First-principles data

When the reaction AlHF2* → AlF2* + H* on Al/Ru-terminated RuAl(110) is calculated with rev-vdW-DF2, the breaking Al-H bond distance at the TS is 2.52 Å, the imaginary frequency of the transition state (magnitude, rigid slab) is 401 1/cm, the q_Bader(ads) at the TS is 0.05 e and the change in forward activation energy on including zero-point energy is -0.05 eV.